C₃H₁₀BF₄N (P2₁/m, monoclinic) / r2SCAN+rVV10 shifted to the HSE06 gap / onset of direct absorption at 1 per μm 10.40 eV / theoretical onset above band gap 0.36 eV / onset of direct absorption at 10 per μm 10.87 eV / direct absorption at 589 nm 0.00 per μm / efficiency of an ideal solar cell 0.5 μm thick by direct absorption 0.0 %
C₁₈H₂₂N₄O₈ (P1̄, triclinic) / r2SCAN+rVV10 shifted to the HSE06 gap / onset of direct absorption at 1 per μm 2.98 eV / theoretical onset above band gap 0.21 eV / onset of direct absorption at 10 per μm 3.47 eV / direct absorption at 589 nm 0.00 per μm / efficiency of an ideal solar cell 0.5 μm thick by direct absorption 4.4 %
I₃Lu₃Na₂O₁₂Te₄ (P2/c, monoclinic) / r2SCAN shifted to the HSE06 gap / onset of direct absorption at 1 per μm 3.24 eV / theoretical onset above band gap 0.18 eV / onset of direct absorption at 10 per μm 3.69 eV / direct absorption at 589 nm 0.00 per μm / efficiency of an ideal solar cell 0.5 μm thick by direct absorption 2.4 %
C₁₅H₁₂N₄O₄S (P1̄, triclinic) / r2SCAN+rVV10 shifted to the HSE06 gap / onset of direct absorption at 1 per μm 2.84 eV / theoretical onset above band gap 0.01 eV / onset of direct absorption at 10 per μm 2.84 eV / direct absorption at 589 nm 0.00 per μm / efficiency of an ideal solar cell 0.5 μm thick by direct absorption 6.4 %
BaF₁₀Sn₂ (C2/c, monoclinic) / r2SCAN shifted to the HSE06 gap / onset of direct absorption at 1 per μm 7.06 eV / theoretical onset above band gap 0.14 eV / onset of direct absorption at 10 per μm 7.55 eV / direct absorption at 589 nm 0.00 per μm / efficiency of an ideal solar cell 0.5 μm thick by direct absorption 0.0 %
potassium hexachloroniobate(V) (KNbCl₆) (C2/c, monoclinic) / r2SCAN+rVV10 shifted to the HSE06 gap / onset of direct absorption at 1 per μm 3.33 eV / theoretical onset above band gap 0.09 eV / onset of direct absorption at 10 per μm 3.44 eV / direct absorption at 589 nm 0.00 per μm / efficiency of an ideal solar cell 0.5 μm thick by direct absorption 2.1 %
C₃H₁₄F₂N₂O₁₃S₂U₂ (P2₁, monoclinic) / r2SCAN+rVV10 shifted to the HSE06 gap / onset of direct absorption at 1 per μm 4.44 eV / theoretical onset above band gap 0.02 eV / onset of direct absorption at 10 per μm 4.59 eV / direct absorption at 589 nm 0.00 per μm / efficiency of an ideal solar cell 0.5 μm thick by direct absorption 0.0 %
C₈H₈Cl₂O₄S (P1̄, triclinic) / r2SCAN+rVV10 shifted to the HSE06 gap / onset of direct absorption at 1 per μm 4.41 eV / theoretical onset above band gap 0.07 eV / onset of direct absorption at 10 per μm 6.30 eV / direct absorption at 589 nm 0.00 per μm / efficiency of an ideal solar cell 0.5 μm thick by direct absorption 0.0 %
NpGe2F8 (C2/m) / r2SCAN+rVV10 shifted to the HSE06 gap / onset of direct absorption at 1 per μm 3.46 eV / theoretical onset above band gap 0.47 eV / onset of direct absorption at 10 per μm 4.96 eV / direct absorption at 589 nm 0.00 per μm / efficiency of an ideal solar cell 0.5 μm thick by direct absorption 1.7 %
Br₃Cs₂F₂Rb₃ (I4/mmm, tetragonal) / r2SCAN+rVV10 shifted to the HSE06 gap / onset of direct absorption at 1 per μm 5.26 eV / theoretical onset above band gap 0.03 eV / onset of direct absorption at 10 per μm 6.23 eV / direct absorption at 589 nm 0.00 per μm / efficiency of an ideal solar cell 0.5 μm thick by direct absorption 0.0 %
CaMg₃O₁₂Si₄ (C2, monoclinic) / r2SCAN shifted to the HSE06 gap / onset of direct absorption at 1 per μm 6.91 eV / theoretical onset above band gap 0.18 eV / onset of direct absorption at 10 per μm 8.14 eV / direct absorption at 589 nm 0.00 per μm / efficiency of an ideal solar cell 0.5 μm thick by direct absorption 0.0 %
AgAsCoO₄ (I4̄, tetragonal) / r2SCAN+U shifted to the HSE06 gap / onset of direct absorption at 1 per μm 3.51 eV / theoretical onset above band gap 0.76 eV / onset of direct absorption at 10 per μm 4.92 eV / direct absorption at 589 nm 0.00 per μm / efficiency of an ideal solar cell 0.5 μm thick by direct absorption 1.3 %